formula	space group	method	result
intermetallic MoRhPd2	P4mm	DFT (r2SCAN)	electron occupation of the 4d subshell per molybdenum atom 5.0; centroid of the occupied Mo 4d PDOS (E_F = 0) -2.98 eV; electron occupation of the 4d subshell per rhodium atom 8.2; centroid of the occupied Rh 4d PDOS (E_F = 0) -3.03 eV; electron occupation of the 4d subshell per palladium atom 9.2; centroid of the occupied Pd 4d PDOS (E_F = 0) -2.98 eV
calcium zinc antimonide Ca2ZnSb2	P2_1/c	r²SCAN+rVV10	electron occupation of the 3d subshell per zinc atom 10; occupied Zn 3d band centre relative to the VBM -7.79 eV; electron occupation of the 5s subshell per antimony atom 1.8; occupied Sb 5s band centre relative to the VBM -9.27 eV; electron occupation of the 5p subshell per antimony atom 4.8; occupied Sb 5p band centre relative to the VBM -2.20 eV
calcium iridium silicide Ca2Ir5Si4	Fmmm	DFT (r2SCAN)	electron occupation of the 5d subshell per iridium atom 8.2; centroid of the occupied Ir 5d PDOS (E_F = 0) -3.44 eV; electron occupation of the 3p subshell per silicon atom 2.8; centroid of the occupied Si 3p PDOS (E_F = 0) -4.61 eV
BaY2NiO5	Immm	r²SCAN+U	electron occupation of the 2p subshell per oxygen atom 5.1; occupied O 2p band centre relative to the VBM -2.45 eV
Ba3LaIr2O9	C2/c	DFT (r2SCAN)	electron occupation of the 5p subshell per barium atom 5.9; centroid of the occupied Ba 5p PDOS (E_F = 0) -12.35 eV; electron occupation of the 5d subshell per lanthanum atom 1.4; centroid of the occupied La 5d PDOS (E_F = 0) -3.59 eV; electron occupation of the 4f subshell per lanthanum atom 0.3; centroid of the occupied La 4f PDOS (E_F = 0) -2.70 eV
lithium copper bromide LiCu5Br12	C2/m	r²SCAN+rVV10	electron occupation of the 3d subshell per copper atom 9.5; occupied Cu 3d band centre relative to the VBM -2.43 eV; electron occupation of the 4p subshell per bromine atom 5.4; occupied Br 4p band centre relative to the VBM -2.42 eV
La6As2P3Se	C2/m	r²SCAN+rVV10	electron occupation of the 5d subshell per lanthanum atom 1.9; electron occupation of the 4f subshell per lanthanum atom 0.2; centroid of the occupied La 4f PDOS (E_F = 0) -2.01 eV; electron occupation of the 4s subshell per arsenic atom 1.5; centroid of the occupied As 4s PDOS (E_F = 0) -10.14 eV; electron occupation of the 4p subshell per arsenic atom 3.8
yttrium magnesium platinum germanide Y2MgPt3Ge4	P-4m2	DFT (r2SCAN)	electron occupation of the 4d subshell per yttrium atom 2.1; centroid of the occupied Y 4d PDOS (E_F = 0) -2.59 eV; electron occupation of the 5d subshell per platinum atom 9.0; centroid of the occupied Pt 5d PDOS (E_F = 0) -3.94 eV; electron occupation of the 4s subshell per germanium atom 1.4; centroid of the occupied Ge 4s PDOS (E_F = 0) -9.14 eV
actinium aluminum tin oxide Ac3Al5SnO14	P321	DFT (r2SCAN)	electron occupation of the 3p subshell per aluminum atom 0.7; occupied Al 3p band centre relative to the VBM -2.93 eV; electron occupation of the 6d subshell per actinium atom 1.0; occupied Ac 6d band centre relative to the VBM -2.25 eV; electron occupation of the 5f subshell per actinium atom 0.4; occupied Ac 5f band centre relative to the VBM -1.89 eV
HfSiAs	P4/nmm	DFT (r2SCAN)	electron occupation of the 5d subshell per hafnium atom 3.2; electron occupation of the 3p subshell per silicon atom 2.8; electron occupation of the 4s subshell per arsenic atom 1.6; centroid of the occupied As 4s PDOS (E_F = 0) -10.74 eV; electron occupation of the 4p subshell per arsenic atom 3.5; centroid of the occupied As 4p PDOS (E_F = 0) -2.77 eV
Sr2CeNpS6	P21/c	r²SCAN+rVV10	electron occupation of the 5d subshell per cerium atom 2.2; electron occupation of the 4f subshell per cerium atom 1.0; occupied Ce 4f band centre relative to the VBM -1.27 eV; electron occupation of the 6d subshell per neptunium atom 2.4; electron occupation of the 5f subshell per neptunium atom 3.9; occupied Np 5f band centre relative to the VBM -0.74 eV
chromium oxide Cr4O7	P-1	r²SCAN+U	electron occupation of the 3d subshell per chromium atom 4.0; centroid of the occupied Cr 3d PDOS (E_F = 0) -3.22 eV; electron occupation of the 2p subshell per oxygen atom 4.9; centroid of the occupied O 2p PDOS (E_F = 0) -4.17 eV
potassium lithium copper telluride KLiCu2Te2	C2/m	DFT (r2SCAN)	electron occupation of the 3p subshell per potassium atom 6.0; occupied K 3p band centre relative to the VBM -15.07 eV; electron occupation of the 3d subshell per copper atom 9.8; occupied Cu 3d band centre relative to the VBM -2.64 eV; electron occupation of the 5s subshell per tellurium atom 1.8; occupied Te 5s band centre relative to the VBM -11.56 eV
copper cobalt iron fluoride CuCoFeF6	P4_2nm	r²SCAN+U	electron occupation of the 2p subshell per fluorine atom 5.7; occupied F 2p band centre relative to the VBM -5.46 eV
Zn3Ga2Cr12Se24	I-4m2	DFT (r2SCAN)	electron occupation of the 3d subshell per zinc atom 10; occupied Zn 3d band centre relative to the VBM -7.15 eV; electron occupation of the 4s subshell per gallium atom 1.1; occupied Ga 4s band centre relative to the VBM -7.74 eV; electron occupation of the 4p subshell per gallium atom 1.7; electron occupation of the 3d subshell per chromium atom 4.7
NaBaSbSe3	P2_1/c	r²SCAN+rVV10	electron occupation of the 5p subshell per barium atom 6.0; occupied Ba 5p band centre relative to the VBM -12.17 eV; electron occupation of the 5s subshell per antimony atom 1.8; occupied Sb 5s band centre relative to the VBM -8.51 eV; electron occupation of the 5p subshell per antimony atom 2.7; electron occupation of the 4p subshell per selenium atom 4.9